DFT results

Within HSE06 hybrid DFT, Ru in an interstitial position in monoclinic HfO₂ (total magnetic moment 0 μB for q = 0 and 1 μB for q = -1, metastable configuration at q = -1) (remark: one charge is never the lowest (negative U); such values missed their lab check) is found to have a relaxation energy (charge 0, from the geometry of charge -1) of 0.58 eV, a Huang Rhys factor (charge 0, from the geometry of charge -1) of 16, an effective phonon energy (charge 0, along the 0/-1 configuration coordinate) of 24 meV and an effective phonon energy (charge -1, along the 0/-1 configuration coordinate) of 22 meV.